Simulation summary

[MEAM (force field)] (110)-oriented bcc Fe surface in Im3̄m, 5.9 Å slab: surface energy γ = 2.35 J/m^2; vs measured: Fe (Im-3m): mean surface energy = 2 J/m² (rounded value)
[DFT-PBEsol] (100)-oriented orthorhombic ordered Hf₀.₅Ti₀.₅O₂ surface in Pmn2₁, 5.8 Å slab: surface energy γ = 0.41 J/m^2